Calculated properties

r2SCAN meta-GGA run on trinickel silicide (Pm-3m), indium-on-nickel substitution (remark: not checked against measurements) finished: solution energy of In relative to bulk In and bulk Ni = 1.95 eV